First-principles data

HSE06 hybrid DFT run on oxygen ad-atom on a free-standing BiOCl sheet one layer thick (remark: the same atoms are lower as another defect; such sites, shapes and spins missed their lab check) finished: net spin moment (charge +2) = 0.0 μB, net spin moment (charge 0) = 0.0 μB, net spin moment (charge -1) = 1 μB, net spin moment (charge -2) = 0.0 μB
r²SCAN+rVV10 run on HfCl4 adsorbed on hydroxylated wurtzite ZnO(10-10), with 3.0 terminal OH, 3.0 bridging OH and 3.0 H2O per nm², non-dissociative adsorption, θ = 0.75 nm⁻² (remark: not checked against measurements; a bond of the surface opens) finished: adsorption energy (negative if bound) = -2.37 eV
r²SCAN+rVV10//rev-vdW-DF2 run on the reaction Ir(EtCp)(CO)2* + O* → Ir(cyclo[C(CHCH3)CHCHCHCH])(CO)2* + OH* on Ir(111) (remark: this method puts whole depositions too far uphill) finished: reaction energy (each species adsorbed separately) = -0.56 eV
ωB97M-V/C-PCM//B3LYP-D4 run on breaking of the Si-N bond in a cluster model of SiCN, Si(OH)3-NHCH3, on reaction with HF2⁻ in the aqueous phase, 3 additional explicit water molecules, 1 M etchant, associative mechanism (remark: this method missed its lab check; ωB97M-V's Si-N barriers are far below those from measured etch rates) finished: Gibbs energy barrier at 25 °C (largest rise from the reactants or any minimum reached first) = 28.6 kJ/mol, log10 of the Eyring rate per bond in s⁻¹ (25 °C, 1 mol/L of etchant) = 7.8
r2SCAN meta-GGA run on fcc Rh bicrystal boundary of Σ3 asymmetric tilt type, (22-1)∥(001), tilt axis [1-10] (remark: this method missed its lab check) finished: grain boundary energy = 1.166 J/m², excess volume per area = 0.22 Å
scalar-relativistic MP2 run on isolated neutral Be–Zn diatomic system, lowest electronic state found, head-on collision, vs. center-of-mass energy (remark: not checked against measurements) finished: distance of closest approach (at 3 eV) = 1.648 Å, distance of closest approach (at 10 eV) = 1.263 Å, distance of closest approach (at 30 eV) = 0.949 Å, distance of closest approach (at 100 eV) = 0.682 Å, distance of closest approach (at 300 eV) = 0.4846 Å, distance of closest approach (at 1000 eV) = 0.2984 Å
rev-vdW-DF2//r²SCAN+rVV10 run on Mo (110), bare, MoCl5 adsorbed on a full inhibitor layer of pyridine (bound by pyridine → C5H4N* + ½ H2; 4.6 per nm²), 1.54 nm² periodic slab model (remark: not checked against measurements; the adsorbed precursor is ionized, so this holds only at about one per cell) finished: molecular adsorption energy (negative if bound) = -2.02 eV
HISS run on a Si dangling bond (backed by three O) near the interface of SiO2 on the polar faces of 4H-SiC, 4.6 Å into the amorphous SiO2 from interface 1, the Si face, (0001), of 4H-SiC against SiO2, total charge 0, reaction: Si• + H2 → Si-H + H (remark: one path at one site in one model; the same calculation in HSE06 missed its lab check) finished: energy of the initial state relative to the neutral dangling bond alone and H2 in the gas = 0.02 eV, energy of the transition state relative to the neutral dangling bond alone and H2 in the gas = 0.50 eV, energy of the final state relative to the neutral dangling bond alone and H2 in the gas = 0.24 eV, reaction energy from separated reactants to separated products = 0.21 eV
HSE06 on r²SCAN geometries run on amorphous indium gallium zinc oxide with an atomic ratio of In:Ga:Zn = 2:2:1, Ga atom (bonded to 5 O; 2.55 Å from the defect) at interstitial H (charge +1; as a hydroxyl; nearest metals Ga at 2.4 Å, Zn at 2.5 Å, Ga at 2.5 Å, Ga at 2.8 Å and In at 2.9 Å) (remark: such values missed their lab check; a learned potential made the glass; includes a lasting rearrangement of the glass) finished: quadrupole coupling C_Q of ⁷¹Ga = 16.0 MHz
transition-state theory on r²SCAN+rVV10 (no better than guessing on published processes) run on clean Cu(111) compared with amorphous SiO2 with an OH density of 4.1 nm⁻², initial uptake of MoCl5 after the inhibitor 3-hexyne (100 Pa; a full layer wherever it stays), under 10 Pa of precursor (remark: this method missed its lab check on sticking probabilities; first steps on ideal surfaces, not a film's selectivity; one patch of a glass that a learned potential made; the limits are for a further step that takes 1 s or no time; the slab has a lower form; this approach missed its lab check on selectivity; uptake on Cu(111) is rough; uptake on SiO2 may be too low) finished: lower limit of log10 of the uptake rate on Cu(111) over that on SiO2 (400 °C) = 0.1, lower limit of log10 of the uptake rate on Cu(111) over that on SiO2 (550 °C) = -2.3, upper limit of log10 of the uptake rate on Cu(111) over that on SiO2 (400 °C) = 1.8, upper limit of log10 of the uptake rate on Cu(111) over that on SiO2 (550 °C) = 2.2
r2SCAN meta-GGA run on amorphous In-Ga oxide (In:Ga = 3:1), Ga atom (bonded to 4 O; 2.75 Å from the defect) at an O vacancy holding one H (charge -1; as H on metal; the missing O was bonded to 1 In and 2 Ga; nearest metals Ga at 1.7 Å, Ga at 1.9 Å, In at 2.0 Å, In at 3.2 Å and Ga at 3.2 Å) (remark: not checked against measurements; a learned potential made the glass; it may ionize in a larger cell; metals trap two of the electrons, and in HSE06 such forms are almost never as stable as charge +1; without the cell's charged background, about 0.2 eV higher per unit of positive charge; with the core hole its sign may differ) finished: initial-state Ga 1s binding-energy shift (relative to its element's mean in the defect-free film) = -0.27 eV, initial-state Ga 1s binding-energy shift (relative to the same atom without the defect) = -0.06 eV
HSE06-D3//r²SCAN+rVV10 run on EtCOOH adsorbed on amorphous Al2O3 with 7.2 OH per nm², non-dissociative adsorption, θ = 0.90 nm⁻² (remark: not checked against measurements; one small patch, and a learned potential made the glass; the surface is metastable, as it has a lower form) finished: adsorption energy (negative if bound) = -1.41 eV
RPBE on rescaled PBEsol geometries run on W (space group Im-3m, No. 229), ledge along [001] on the (110)-oriented surface, one atomic layer in height, derived from (750) without reconstruction, steps separated by terraces of width 13.4 Å (remark: such dipoles came out smaller than the few measured ones) finished: step dipole moment per period (positive if it lowers the work function) = 0.289 D
HSE06 hybrid DFT run on ordered Hf0.5Zr0.5O2 (space group Pc, No. 7), Si-on-Hf substitution, polar orthorhombic phase, Hf and Zr in alternate (001) planes, charge -1, spin 1/2, about C1 symmetry, nucleus: Hf with 7 O at 2.11 to 2.26 Å, 3.28 Å from the atom with the most spin finished: net spin on the atom (in its Voronoi cell) = 0.007 electrons, net d spin on the atom (in its PAW sphere) = 0.007 electrons
r²SCAN+rVV10 run on amorphous Si3N4 with 4.3 NH2 and 4.3 NH per nm², reaction Mo(C6H6)2 → Mo(C6H6)* + C6H6 at a full inhibitor layer of acetic acid (bound by AcOH + NH2* → C2H3O2* + NH3; 4.3 per nm²), less one molecule per cell,, 1.16 nm² cell (remark: not checked against measurements; a structure isn't fully relaxed; its edge-sharing tetrahedra may be unusually reactive; one patch of a glass that a learned potential made; the slab has a lower form) finished: reaction energy (from the separated reactants to the adsorbed products) = 0.59 eV, reaction energy (from the separated reactants to the separated products) = 1.07 eV
DFT (PBEsol) run on clean Si(111)-2×2 with adatoms, band of the antisymmetric B-H stretch of BH3 bonded to Si (2 modes per cell) at the reacting site after the step B2H6(g) → BH3* + BH3(g) (at an adatom and the nearest rest atom (bare Si and bare Si)), slab model with a cell area of 1.5 nm² (remark: not checked against measurements; the product may have lower forms; rough, from few k-points) finished: infrared intensity (per cell, summed over both in-plane directions) = 490 km/mol
r²SCAN+rVV10 on rescaled rev-vdW-DF2 geometries run on F substituting for one Al atom in the outermost atomic layer of Al-terminated θ-CuAl2(001), fluorine relaxes away from the ideal site (remark: the same calculation in rev-vdW-DF2 missed its lab check on pure metals; metastable, as the impurity lies lower away from the site) finished: substitution energy (F taken from gaseous HF minus ½ H2, Al returned to solid Al) = -1.49 eV, segregation energy (from the like site 4.7 Å deep, negative if this site is favored) = -1.71 eV
ωB97X-D3(BJ) run on gas-phase reaction Si(CH3)3(OCH3) + SiH3NHSiH3 → Si(CH3)3(N(SiH3)2) + CH3OH, second reactant: a molecular model of an imide bridge; surface modeled: silicon nitride finished: activation entropy at 298 K and 1 bar (from separated reactants, singlet path) = -209.4 J/(mol K), zero-point contribution to the activation enthalpy (from separated reactants, singlet path) = -1.7 kJ/mol
r2SCAN meta-GGA run on Al3Sc (L12, Cu3Au structure type), Σ5 (210)[001] symmetric tilt GB, P on Al site, substitutional at an Al site 3.9 Å from the GB plane, one solute per 1.12 nm² (remark: not checked against measurements) finished: segregation energy from a substitutional site in bulk Al3Sc (negative if bound) = -0.28 eV
r²SCAN on r²SCAN+rVV10 geometries run on gaseous tetrakis(diethylamido)hafnium (Hf(NEt2)4), Hf atom (bonded to 4 N), isolated molecular species finished: Bader charge of Hf (ground state) = 2.32 e, Bader charge of Hf (with the core hole, counting its charge) = 2.31 e
HSE06 ΔSCF run on amorphous Al2O3 film on amorphous In3GaZn2O8, mean line of the regular O atoms inside the amorphous In3GaZn2O8 in a stack (remark: one small model of the interface) finished: core-level O 1s binding energy (from the valence band maximum of amorphous In3GaZn2O8, calibrated to one measured line) = 527.79 eV
B3LYP-D4/C-PCM run on second intermediate in the aqueous cleavage of the Si-O bond of SiF2-O in the ring SiF2O(SiH2O)4 (a cluster model of SiO2) by acid hydrolysis with H3O⁺, 3 further explicit waters, etchant at 1 mol/L, associative path; at this point: adduct finished: Si-O distance (bond to the leaving group) = 1.846 Å
HSE06 on r²SCAN geometries run on amorphous Ga-Zn oxide (Ga:Zn = 1:1), O atom (bonded to 3 Ga; 3.14 Å from the defect) at an O vacancy (charge +2; the missing O was bonded to 2 Ga and 1 Zn; nearest metals Zn at 2.7 Å, Ga at 2.7 Å, Ga at 3.1 Å, Zn at 3.7 Å and Ga at 3.8 Å) (remark: such values missed their lab check; a learned potential made the glass) finished: quadrupole coupling C_Q of ¹⁷O = 3.96 MHz
HSE06 ΔSCF on r²SCAN geometries run on amorphous indium gallium zinc oxide with an atomic ratio of In:Ga:Zn = 5:1:3, O atom (neighbours Ga at 1.81 Å (which has 4 O), Zn at 1.93 Å (4 O), In at 2.08 Å (5 O); 2.86 Å from the defect) at an O vacancy holding one H (charge +1; as H on metal; the missing O was bonded to 2 In, 1 Ga and 1 Zn; nearest metals Ga at 2.0 Å, In at 2.3 Å, In at 2.5 Å, Zn at 2.5 Å and In at 3.4 Å) (remark: not checked against measurements; a learned potential made the glass; without the cell's charged background, about 0.2 eV higher per unit of positive charge) finished: core-level O 1s binding-energy shift (relative to its element's mean in the defect-free film) = 0.52 eV
LAK on r²SCAN geometries run on amorphous InGaZnO4, Zn atom (bonded to 3 O; to 4 O without the defect; 2.60 Å from the defect) at an O vacancy (charge 0; the missing O was bonded to 1 Ga and 3 Zn; nearest metals Ga at 1.5 Å, Zn at 1.5 Å, Zn at 2.6 Å, Zn at 2.7 Å and Ga at 3.6 Å) (remark: such values missed their lab check; a learned potential made the glass) finished: quadrupole coupling C_Q of ⁶⁷Zn = 47.6 MHz
B2GP-PLYP-D3(BJ)//ωB97X-D3(BJ) run on electron-induced cleavage of a free GaCl3(C2H4) molecule into neutral GaCl3, the C2H4⁺ fragment ion and 2 outgoing electrons (remark: not checked against measurements) finished: thermochemical threshold energy at 0 K = 10.76 eV
r²SCAN+rVV10 run on shorted MIM structure with TiN(001) plates and a (001)-oriented P4mm BaTiO3 insulator, 17 cation planes thick, ending in BaO, rock-salt TiN strained to fit the film, abrupt single-domain model (remark: not checked against measurements; the electrode is strained by up to 6.1%; carriers spilled into the film in r2SCAN+rVV10, so barriers and fields reflect a pinned band edge, not the interface) finished: out-of-plane zero-field polarization of the structure in the film's middle = 36.9 μC/cm², electric displacement field in the film's middle = 37.7 μC/cm²
ωB97M-V//ωB97X-D3(BJ) run on gas-phase dissociation TaCl4(dmae)⁺ → TaCl3(dmae) + Cl⁺, dmae: 2-dimethylaminoethoxo (remark: not checked against measurements) finished: dissociation energy at 0 K = 7.44 eV
CCSD(T)//ωB97X-D3(BJ) run on the gas-phase dissociative electron attachment e⁻ + TaEtCl2 → TaCl2 + C2H5⁻ (remark: not checked against measurements; a ground state's spin is unsure) finished: thermochemical threshold energy at 0 K = 3.04 eV
r²SCAN+SOC run on full-Heusler LuNi2Sn, r2SCAN-optimized geometry finished: ballistic conductance per area (across the (001) plane) = 0.526 ×10¹⁵ S/m², ballistic conductance per area (across the (110) plane) = 0.579 ×10¹⁵ S/m², ballistic conductance per area (across the (111) plane) = 0.602 ×10¹⁵ S/m²
ωB97M-V//ωB97X-D3(BJ) run on the gas-phase dissociative ionization e⁻ + GaMe(NMe2) → GaMe⁺ + NMe2 + 2 e⁻ (remark: not checked against measurements) finished: thermochemical threshold energy at 0 K = 9.28 eV
r2SCAN meta-GGA run on wurtzite-type GaN with gadolinium substituted on 33.3% of the cation sites, (0001) film, -1% biaxial strain, one Ga32Gd16N48 SQS (remark: not checked against measurements) finished: electromechanical coupling kt² = 4.9 %